{"formula": "Si at the Σ19 symmetric tilt grain boundary of bcc Mo with boundary plane (116) and tilt axis [1-10]", "case": "substituting on the most compressed Mo site, one solute atom per 0.61 nm²", "xc": "DFT (r2SCAN)", "remark": "this method missed its lab check", "energy change on moving the solute from a substitutional site in bulk Mo to the segregation site [eV]": -1.62}
{"formula": "P at the coincidence interface of Mo(110) with Ta-terminated WC-type TaN(0001)", "case": "one solute atom per 1.05 nm², matched at 15:14 surface cells, rotated by 0.4°, TaN strained by 1.4% and -0.7%", "xc": "DFT (PBEsol)", "remark": "not checked against measurements; an idealized interface, with no sites tried inside the TaN", "min E_seg vs. substitutional solute in bulk Mo (E_seg < 0: segregation favored) [eV]": -0.58}
{"formula": "Ti at the coincidence-site interface formed by Mo(110) and 3C-SiC(111) with Si termination", "case": "one solute atom per 0.84 nm², matched at 6:5 surface cells, rotated by 19.5°, SiC strained by 2.3% and 0.2%", "xc": "DFT (PBEsol)", "remark": "not checked against measurements; an idealized interface, with no sites tried inside the SiC", "min E_seg vs. substitutional solute in bulk Mo (E_seg < 0: segregation favored) [eV]": -0.12}
{"formula": "Pt at the Mo(001)/TiN(001) coincidence interface", "case": "one solute atom per 0.79 nm², matched at 8:9 surface cells, rotated by 45°, TiN strained by -0.7% and -0.7%", "xc": "DFT (r2SCAN)", "remark": "not checked against measurements; an idealized interface, with no sites tried inside the TiN", "min E_seg vs. substitutional solute in bulk Mo (E_seg < 0: segregation favored) [eV]": -2.87}
{"formula": "Cl at the coincidence interface of Mo(110) with N-terminated wurtzite AlN(000-1)", "case": "one solute atom per 0.84 nm², matched at 6:5 surface cells, rotated by 19.5°, AlN strained by 1.4% and -0.6%", "xc": "DFT (PBEsol)", "remark": "not checked against measurements; an idealized interface, with no sites tried inside the AlN", "min E_seg vs. substitutional solute in bulk Mo (E_seg < 0: segregation favored) [eV]": -2.47}
{"formula": "Re at the Mo(110)/α-Al2O3(0001) coincidence interface with Al-terminated α-Al2O3", "case": "substituting on the most compressed Mo site, one solute atom per 0.77 nm², matched at 11:4 surface cells, rotated by 7.1°, Al2O3 strained by 2.4% and -3.9%", "xc": "DFT (r2SCAN)", "remark": "not checked against measurements; an idealized interface, with no sites tried inside the Al2O3; the cell's two interfaces act on each other across the thin layer", "energy change on moving the solute from a substitutional site in bulk Mo to the segregation site [eV]": 0.35}
{"formula": "F at the Mo(110)/β-Si3N4(0001) coincidence interface", "case": "substituting for Mo on the interface plane, one solute atom per 1.05 nm², matched at 15:2 surface cells, rotated by 19.5°, Si3N4 strained by 3.6% and 1.5%", "xc": "DFT (r2SCAN)", "remark": "not checked against measurements; an idealized interface, with no sites tried inside the Si3N4; a lower, rearranged form isn't counted; the solute relaxes over 1 Å off that site", "energy change on moving the solute from a substitutional site in bulk Mo to the segregation site [eV]": -3.85}